DFT results

At the HSE06 on r2SCAN geometries level, an O atom (bonded to 1 In and 3 Zn at 1.91 to 2.18 Å) in amorphous In-Zn oxide (In:Zn = 1:5) (defect-free, quenched sample 4) (remark: such values missed their lab check; a learned potential made the glass) shows a quadrupole coupling C_Q of ¹⁷O of 2.16 MHz.

At the HSE06 on r2SCAN geometries level, an O atom (bonded to 3 Ga; 3.48 Å from the defect) at an O vacancy (charge 0; the missing O was bonded to 3 Ga; nearest metals Ga at 1.4 Å, Ga at 1.9 Å, Ga at 2.7 Å, Zn at 3.2 Å and Ga at 3.5 Å) in amorphous Ga-Zn oxide (Ga:Zn = 2:1) (remark: such values missed their lab check; a learned potential made the glass; the sign means little, as η is near 1) shows a quadrupole coupling C_Q of ¹⁷O of 5.37 MHz.

According to HSE06 on r2SCAN geometries, an O atom (bonded to 3 Ga at 1.83 to 2.02 Å) in amorphous indium gallium zinc oxide with an atomic ratio of In:Ga:Zn = 1:4:1 (defect-free quenched configuration #8) (remark: such values missed their lab check; a learned potential made the glass) has a quadrupole coupling C_Q of ¹⁷O of 5.04 MHz.

At the LAK on r2SCAN geometries level, an O atom (bonded to 3 Ga; 3.64 Å from the defect) at interstitial H (charge +1; as a hydroxyl; nearest metals Ga at 2.4 Å, Ga at 2.4 Å, Ga at 2.8 Å, Ga at 3.0 Å and Ga at 3.3 Å) in amorphous Ga2O3 (remark: such values missed their lab check; a learned potential made the glass) shows a quadrupole coupling C_Q of ¹⁷O of 6.39 MHz.